{"formula": "hafnium titanium oxide (HfTi2O6)", "sg": "Pbcn, no. 60", "xc": "hybrid DFT (HSE06)", "calculated band gap Eg [eV]": 4.85}